Computed values

Crystal, Case, Theory, Remark, Result
Pt(111) with one fcc-bound O atom per four top-layer Pt atoms (2×2 periodicity), "C atom (in C9H15Pt; bonded to 3 H and Pt; 5.1 Å above the adsorbate-free surface's top heavy atom) of the adsorbed product of the step Pt(MeCp)Me3 → C9H15Pt* + H* (Pt(MeCp)Me3 dissociates at a C-H bond of the ring's methyl), θ = 0.94 nm⁻²", r2SCAN on r2SCAN+rVV10 geometries, "the program warned about the relaxation's electronic state; the product may have lower forms; a charge-transfer final state, so the main line may lie higher", "Bader charge on C in the core-hole state, including the charge of the hole -1.04 e; screening electrons gained by the adsorbate with the core hole (Bader count, which overstates charge transfer) 0.83"
a shorted capacitor of polar (Pca21) Hf0.5Zr0.5O2 (111) between Rh(111) electrodes, "6 cation planes thick, ordered alloy, fcc Rh strained to fit the film, abrupt single-domain model, polarization counted from cubic fluorite, with 1/2 F added for each outermost cation at its top interface, polarized away from the top interface", TASK on r2SCAN+rVV10 geometries, not checked against measurements, "through-thickness electric field in the film (positive along P, negative against it) 0.9 MV/cm"